{"formula": "Mg5IrPd4", "sg": "P4/mmm", "xc": "DFT (PBEsol)", "average DOS within approximately ±0.2 eV of the Fermi level [states/eV per atom]": 0.304}